Simulation summary

DFT-r2SCAN run on tetragonal AlNb2 (P42/mnm, tetragonal), (221) facet finished: surface energy σ = 2.39 J/m^2
r2SCAN+rVV10 run on cubic Ga2Ru (Fm-3m, cubic), (111) facet finished: surface energy σ = 1.38 J/m^2
DFT-r2SCAN run on trigonal InSiTe3 (P-31m, trigonal), (10-13) facet finished: surface energy σ = 0.12 J/m^2
DFT-r2SCAN run on monoclinic TiPb3O5 (P21, monoclinic), (001) facet finished: surface energy σ = 0.38 J/m^2
r2SCAN+rVV10 run on CdSc2Se4 (Fd-3m), (100) surface finished: surface energy σ = 0.70 J/m^2
DFT-r2SCAN run on orthorhombic GdCsSiS4 (P212121, orthorhombic), (001) facet finished: surface energy σ = 0.16 J/m^2
DFT-r2SCAN run on hexagonal Cu3V2Sb4 (P63/mmc, hexagonal), (10-11) facet finished: surface energy σ = 0.95 J/m^2
DFT-r2SCAN run on monoclinic ZnNa2O2 (P21/c, monoclinic), (10-2) facet finished: surface energy σ = 0.70 J/m^2
DFT-r2SCAN run on sulvanite copper niobium selenide (P-43m, cubic), (111) facet (remark: may be polar) finished: surface energy σ = 0.65 J/m^2
r2SCAN+rVV10 run on monoclinic BiSb3Se6 (P21/m, monoclinic), (10-2) facet finished: surface energy σ = 0.26 J/m^2
r2SCAN+U run on monoclinic V4BaO9 (P2/c, monoclinic), (101) facet finished: surface energy σ = 0.71 J/m^2
DFT-r2SCAN run on orthorhombic MnLa16O16Se3S8 (Fmm2, orthorhombic), (103) facet finished: surface energy σ = 0.72 J/m^2
DFT-r2SCAN run on rhombohedral Mo5Ta2 (R-3m, rhombohedral), (10-10) facet finished: surface energy σ = 3.24 J/m^2
DFT-r2SCAN run on KSnTe2 (I4/mcm), (211) surface finished: surface energy σ = 0.15 J/m^2
DFT-r2SCAN run on RbAuSn3 (I4mm), (112) surface finished: surface energy σ = 0.41 J/m^2
r2SCAN+rVV10 run on tetragonal CdCaSi2P4 (I-4, tetragonal), (102) facet finished: surface energy σ = 0.85 J/m^2
DFT-r2SCAN run on monoclinic MgNa2SiO4 (Pc, monoclinic), (100) facet (remark: may be polar) finished: surface energy σ = 1.09 J/m^2
r2SCAN+rVV10 run on monoclinic SbS (P21/c, monoclinic), (10-1) facet finished: surface energy σ = 0.19 J/m^2
DFT-r2SCAN run on monoclinic Bi2CaO4 (C2/c, monoclinic), (11-1) facet finished: surface energy σ = 0.37 J/m^2
DFT-r2SCAN run on monoclinic Ca2Na3SbS6 (C2/m, monoclinic), (021) facet (remark: may be polar) finished: surface energy σ = 0.55 J/m^2
r2SCAN+U run on alpha-chromium sesquioxide, (01-12) facet finished: surface energy σ = 1.65 J/m^2
r2SCAN+rVV10 run on Al2AsP (P-4m2), (113) surface finished: surface energy σ = 1.30 J/m^2
r2SCAN+rVV10 run on Tl2PbSb (Pbcm), (011) surface (remark: perhaps lowered by a distortion) finished: surface energy σ = 0.42 J/m^2
DFT-r2SCAN run on triclinic HfGe15Te8Se8 (P1, triclinic), (100) facet finished: surface energy σ = 0.22 J/m^2